Simulation summary

With PET-MAD-S 1.6 (machine-learned potential), we obtain for In2YAlN4 in I-42m a volume of 15 Å³/atom.
Calculations on Sn₂MoS₂Se₄ in P3̄m1 with rev-vdW-DF2 yield a volume of 23 Å³/atom.
With DFT-PBEsol, we obtain for NiCo₃Si₈ in C2/m (+0.5% uniaxial strain along [010]) a volume of 13 Å³/atom.
With DFT-PBEsol, we obtain for AlPtMo₆ in Pm3̄ a volume of 15 Å³/atom.